DFT results

LAK with a full core hole on r²SCAN geometries gives an O atom (neighbours Zn at 1.92 Å (which has 4 O), Zn at 1.93 Å (4 O), Zn at 1.98 Å (4 O), Zn at 2.11 Å (5 O)) in a-In-Zn-O (cation ratio In:Zn = 1:5) (undefected host, quenched structure no. 6, broadening width 1 eV, energies corrected to reproduce the experimental peak in ZnO) (remark: such values missed their lab check; a learned potential made the glass) a photon energy at which the O K-edge absorption cross section first reaches 0.25 Mb of 531.72 eV, a center of mass of the O K-edge XAS spectrum between 528 and 548 eV of 538.57 eV, an E_peak (O K-edge XAS, peak 1 of 3) of 534.5 eV, an energy of the 2nd of 3 maxima in the oxygen K-edge X-ray absorption spectrum of 537.5 eV and an O K-edge photoabsorption peak location (no. 3 of 3) of 540.3 eV.

LAK with a full core hole on r²SCAN geometries predicts that an O atom (neighbours Ga at 1.90 Å (which has 4 O), Ga at 1.90 Å (5 O), Ga at 2.12 Å (5 O), Zn at 2.14 Å (4 O); 3.09 Å from the defect) at an O vacancy (charge +2; the missing O was bonded to 3 Ga and 1 Zn; nearest metals Ga at 2.1 Å, Ga at 2.3 Å, Ga at 2.8 Å, Zn at 2.9 Å and Ga at 3.1 Å) in amorphous Ga-Zn oxide (Ga:Zn = 5:1) (1 eV broadening, energy scale calibrated to ZnO's measured peak) (remark: such values missed their lab check; a learned potential made the glass; includes a lasting rearrangement of the glass) has a photon energy at which the O K-edge absorption cross section first reaches 0.25 Mb of 532.81 eV, a center of mass of the O K-edge XAS spectrum between 528 and 548 eV of 538.67 eV, an E_peak (O K-edge XAS, peak 1 of 2) of 534.2 eV and an energy of the 2nd of 2 maxima in the oxygen K-edge X-ray absorption spectrum of 537.1 eV.